crystal, symmetry, case, functional, remark, result
GeNa2S3SeZn, "Cm, #8", -, r²SCAN, -, "density 3.369 g/cm³; nearest-neighbor distance averaged over all atoms 2.401 Å; cell length a 7.417 Å; lattice parameter b 7.508 Å; c lattice constant 6.660 Å; ∠(a, c) of the conventional cell 107.3 °"
Al2MgSe4, "I-42m, #121", -1.5% (001) biaxial strain, r²SCAN, -, frequency of the lowest Γ-point optical mode (negative values denote imaginary frequencies) 91.81 cm-1; average electronic part of the relative permittivity 4.963; orientationally averaged refractive index in the long-wavelength limit 2.228; double refraction (ne − no) -0.071
Al2PtRh, "Cmmm, #65", at the lattice parameters of RhNiAl2, WC, -, N(E) within ~0.2 eV of EF 0.492 states/eV per atom; ⟨vF⟩ 5.456 10⁵ m/s
AgAlSe3Zn, "P1, #1", -, PET-MAD-S 1.6 (machine-learned potential), -, maximum zone-centre phonon frequency ω_max of the modelled cell 378.8 cm-1
InAl4P4Sb, R3m, -3% uniaxial strain along [11-20], GGA-PBEsol, -, frequency of the lowest Γ-point optical mode (negative values denote imaginary frequencies) 37.30 cm-1
CuHg2InSe4, I-4, "+1% biaxial strain in the (001) plane, other dimensions held", GGA-PBEsol, without LO-TO splitting, maximum zone-center phonon frequency (no LO-TO splitting) 201 cm-1
NbRb3SeTe3, "R3m, #160", -, evGW0@r2SCAN, -, computed band-gap energy 2.91 eV
AlAs4B2In, "Pmm2, #25", -, GGA-PBEsol, -, elastic Debye temperature θD 399.0 K
AlBGa2P4, "Amm2, #38", "uniaxial strain ∥ [010]: -4.5%, transverse dimensions constant", DD-RSH-CAM, -, computed lowest direct bandgap 1.458 eV
Al4GaN5, "Imm2, #44", -, r2SCANh, -, computed band-gap energy 4.43 eV
V2W, "Fd-3m, #227", at the lattice parameters of TaV2, HSE, -, computed band-gap energy 0.00 eV
Ge3RhSr, "I4mm, #107", -, r²SCAN, -, 300 K lattice-scattering resistivity in the basal plane 30.93 μΩ·cm; phonon-limited resistivity along the c axis at 300 K 23.09 μΩ·cm; electron-phonon mass enhancement parameter λ 0.449; mean free path of electrons at 300 K 7.629 nm
MgV2Rh3, P4/mmm, on the lattice of MgTi2Rh3, optB88-vdW, -, N(E) within ~0.2 eV of EF 1.236 states/eV per atom; spin polarization around the Fermi energy 52.43 %; largest single-site spin moment (m_max) 0.995 μB
Hg2S4Se3Zn5, "R3m, #160", -, GGA-PBEsol, -, frequency of the lowest Γ-point optical mode (negative values denote imaginary frequencies) 19.67 cm-1
AuCu5, "P2/m, #10", -, optB86b-vdW, -, N(E) within ~0.4 eV of EF 0.300 states/eV per atom
AlGeSiTi2, "Imm2, #44", -, GGA-PBEsol, -, frequency of the lowest Γ-point optical mode (negative values denote imaginary frequencies) 106.5 cm-1